Crystal, System, Theory, Remark, Result
O vacancy with added N near the amorphous HfO2/amorphous In2O3 interface, "d_int = 1.0 Å (in a-HfO2, from interface #1)", hybrid DFT (HSE06), one site in one model; a lower structure may be missing; the defect moves or rebonds away from this site; includes a wider rearrangement of the stack; not checked against measurements, binding energy (positive if bound) relative to a free N atom (Fermi level at the VBM of amorphous In2O3) 7.51 eV; binding energy (positive if bound) relative to a free N atom (Fermi level at mid-gap of amorphous In2O3) 4.45 eV
regular Ge-Ge bond with an added N atom near the GeO2/Ge(001) interface, "1.1 Å deep in Ge, measured from interface 1", hybrid DFT (HSE06), one site in one model; not checked against measurements, binding energy (positive if bound) relative to a free N atom (charge 0 before and after) 3.34 eV
O vacancy with added N near the amorphous SiO2/amorphous InGaZnO4 interface, "d_int = 0.3 Å (in a-SiO2, from interface #1)", HISS, one site in one model; a nearby site is lower; a lower state of another sort isn't counted; the passivant doesn't stay bonded at the defect; includes a wider rearrangement of the stack; an unsure charge correction; its depth differs with its charge; not checked against measurements, binding energy (positive if bound) relative to a free N atom (Fermi level at the VBM of amorphous InGaZnO4) 9.76 eV; binding energy (positive if bound) relative to a free N atom (Fermi level at mid-gap of amorphous InGaZnO4) 4.43 eV